{"compound": "tetragonal Mg2AgInSe4", "space_group": "I-42m", "system": "biaxially strained by +0.75% in the (100) plane", "method": "HSE06 hybrid DFT", "lowest optical-branch frequency at the BZ center (negative for an imaginary mode) [1/cm]": 49.66}
{"compound": "trigonal ordered PtS1.5Te0.5", "space_group": "P3m1", "system": "biaxially strained by +3% in the (0001) plane", "method": "r2SCAN+D3(BJ)", "remark": "without LO-TO splitting", "maximum zone-center phonon frequency (no LO-TO splitting) [1/cm]": 315}
{"compound": "hexagonal Rb2NaP", "space_group": "P63/mmc", "method": "HSE06 hybrid DFT", "cell volume per atom [Å³ per atom]": 34.2}
{"compound": "hexagonal Mg3Zn2Ag3", "space_group": "P-62m", "method": "DFT (PBEsol)", "formation enthalpy [eV/atom]": -0.11}
{"compound": "trigonal ordered AlAs0.25P0.75", "space_group": "P3m1", "method": "HSE06@PBE", "theoretical energy gap [eV]": 2.37}
{"compound": "BaLa2O4", "space_group": "Cmcm", "method": "HSE12s", "theoretical energy gap [eV]": 4.18}
{"compound": "NbTaW2Si2", "space_group": "Fmm2", "method": "PBEsol+DMFT", "long-time d-shell moment in the paramagnet (maximum over sites) [Bohr magnetons]": 0.106, "largest instantaneous d-shell magnetic moment [Bohr magnetons]": 1.719, "mass enhancement m*/m": 1.024}
{"compound": "trigonal ZnSnSe", "space_group": "P3m1", "method": "DFT (PBEsol)", "density of states within about 0.2 eV of the Fermi energy [states/eV per atom]": 0.345, "Fermi-surface average of vF [10⁵ m/s]": 8.363, "polycrystalline shear modulus in the Voigt-Reuss-Hill approximation [GPa]": 26.23, "Young's modulus (Voigt–Reuss–Hill average) [GPa]": 68.43, "stiffness matrix element C11 [GPa]": 93.35, "stiffness matrix element C12 [GPa]": 29.95}
{"compound": "triclinic ordered AlP0.4Sb0.4As0.2", "space_group": "P1", "method": "rMGGAC", "remark": "doubtful", "electron band mass [m_e]": 0.34}
{"compound": "rhombohedral MgInGaHfO6", "space_group": "R3", "method": "DFT (PBEsol)", "electron band mass [m_e]": 0.33}
{"compound": "Rb4ClBr3", "space_group": "Pm-3m", "system": "-2.4% uniaxial strain along [110]", "method": "PBEsol+D3(BJ)", "cell volume per atom [Å³ per atom]": 36.7}
{"compound": "Mg5VO6", "space_group": "C2/m", "method": "r2SCAN meta-GGA", "total magnetic moment per atom [Bohr magnetons per atom]": 0.25}